First-principles data

* YRhZn2Cd2 (Imm2): PBEsol average distance between Cd and its 6 nearest neighbours 2.670 Å
* MgCd3HgO5 (Cm): r2SCAN average distance between Cd and its 6 nearest neighbours 2.364 Å, average distance between Hg and its 6 nearest neighbours 2.424 Å
* BaSrCd₂Hg₂ (Imm2, no. 44): r2SCAN average distance between Cd and its 6 nearest neighbours 3.101 Å